1. monoclinic Ru$_{17}$PtRh$_6$ [C2]: HSE density of states within about 0.4 eV of the Fermi level 0.742 states/eV per atom
2. tetragonal IrAgCu$_6$ [P4/mmm], Cd replacing Ag ($\mathrm{Cd_{Ag}}$), 1 in every 4 substituted: LDA density of states within about 0.4 eV of the Fermi level 0.554 states/eV per atom
3. ZrTa3C4 [R-3m], neutral Ta vacancy (site 2 of 2), 32-atom cell: GGA-PBEsol density of states within about 0.4 eV of the Fermi level 0.253 states/eV per atom
4. rhombohedral Hf$_2$IrAl$_3$ [R$\bar{3}$m], neutral Hf-on-Al antisite defect ($\mathrm{Hf_{Al}}$), 24 atoms/cell: optB88-vdW density of states within about 0.4 eV of the Fermi level 0.710 states/eV per atom
5. orthorhombic ordered Mn$_2$IrRh$_2$PtAl$_{1.5}$Ga$_{0.5}$ [Fmm2]: N12 density of states within about 0.4 eV of the Fermi level 0.389 states/eV per atom, spin polarisation near the Fermi level 30.76 %, largest spin moment on one atom 3.510 μB
6. tetragonal ordered LaIr$_2$In$_{0.5}$Ga$_{1.5}$ [P$\bar{4}$m2], Ru replacing Ir ($\mathrm{Ru_{Ir}}$) (site 1 of 3), 5% Ru-doped: HSE12s density of states within about 0.4 eV of the Fermi level 0.361 states/eV per atom
7. MoVS$_4$, neutral S vacancy ($\mathrm{Vac_{S}}$) (next to 1 Mo and 2 V) in a sheet, 36 atoms/cell: r²SCAN density of states within about 0.4 eV of the Fermi level 0.391 states/eV per atom
8. trigonal Ca$_3$PdAl$_3$Ge$_2$ [P31m], Si replacing Ge ($\mathrm{Si_{Ge}}$), 1 in every 6 substituted: GGA-PBEsol density of states within about 0.4 eV of the Fermi level 0.382 states/eV per atom
9. Pd5AuAs [P4/mmm]: vdW-DF-C09 density of states within about 0.4 eV of the Fermi level 0.537 states/eV per atom
10. tetragonal Hf$_4$MoPd$_3$ [P4/mmm], neutral Hf vacancy ($\mathrm{V_{Hf}}$) (8-fold site), 32 atoms/cell: GGA-PBEsol density of states within about 0.4 eV of the Fermi level 0.818 states/eV per atom
11. monoclinic Sc$_4$AsPSe$_2$ [P2/m]: HSE density of states within about 0.4 eV of the Fermi level 0.320 states/eV per atom, energy of mixing from Sc2AsSe and Sc2PSe in the R-3m structure 2.187 meV/atom
12. orthorhombic La$_4$Ni$_3$Sb$_8$ [Fmm2], neutral Sb vacancy ($\mathrm{V_{Sb}}$) (site 2 of 3), 30 atoms/cell: r2SCAN+rVV10 density of states within about 0.4 eV of the Fermi level 0.514 states/eV per atom
13. orthorhombic TaRhP [Pnma], Sb replacing P ($\mathrm{Sb_{P}}$), 1 in every 8 substituted: HSEsol density of states within about 0.4 eV of the Fermi level 0.373 states/eV per atom
14. trigonal ordered PtS$_{0.75}$Te$_{1.25}$ [P3m1]: HSE06+D3(BJ) density of states within about 0.4 eV of the Fermi level 0.243 states/eV per atom
15. SrMgIn2Al [I-4m2], neutral Al vacancy, 25-atom cell: GGA-PBEsol density of states within about 0.4 eV of the Fermi level 0.405 states/eV per atom
16. monoclinic Mg$_6$ZnGa [C2/m]: GGA-PBEsol density of states within about 0.4 eV of the Fermi level 0.391 states/eV per atom
17. monoclinic SnPt$_3$Se$_8$ [C2/m], neutral Se vacancy ($\mathrm{V_{Se}}$) (site 3 of 4), 24 atoms/cell: rVV10 (remark: doubtful: it relaxed to a cell whose proportions differ from the given one's by over 8%) density of states within about 0.4 eV of the Fermi level 0.341 states/eV per atom
18. YB4 [P4/mbm]: r²SCAN density of states within about 0.4 eV of the Fermi level 0.111 states/eV per atom
19. monoclinic Co$_3$NiB$_4$ [Pm]: r²SCAN density of states within about 0.4 eV of the Fermi level 0.374 states/eV per atom, shear modulus (Hill average) 149.4 GPa, Young's modulus (Hill average) 386.6 GPa, energy of mixing from CoB and NiB in the Pnma structure -1.683 meV/atom, Poisson's ratio (Hill average) 0.294, longitudinal speed of sound in a polycrystal 8.225 km/s
20. orthorhombic Ti$_4$O [Pmmm], neutral O vacancy ($\mathrm{V_{O}}$) (site 1 of 3), 30 atoms/cell: GGA-PBEsol (remark: doubtful: the average over energy may be far from the value at the Fermi level itself, and can even change the other way) density of states within about 0.4 eV of the Fermi level 0.775 states/eV per atom
21. TiNb15 [Pm-3m], neutral Nb vacancy (site 3 of 4), 32-atom cell: r2SCAN+SOC density of states within about 0.4 eV of the Fermi level 1.190 states/eV per atom
22. tetragonal Ta$_4$CuGa [I422], neutral Ta vacancy ($\mathrm{V_{Ta}}$), 24 atoms/cell: r²SCAN density of states within about 0.4 eV of the Fermi level 0.736 states/eV per atom
23. hexagonal Au$_4$CuSn$_3$ [P$\bar{6}$m2], neutral Cu-on-Sn antisite defect ($\mathrm{Cu_{Sn}}$) (site 1 of 2), 32 atoms/cell: r2SCAN+SOC density of states within about 0.4 eV of the Fermi level 0.395 states/eV per atom
24. MgScPt [Pnma], neutral Pt vacancy, 24-atom cell: rev-vdW-DF2 density of states within about 0.4 eV of the Fermi level 0.734 states/eV per atom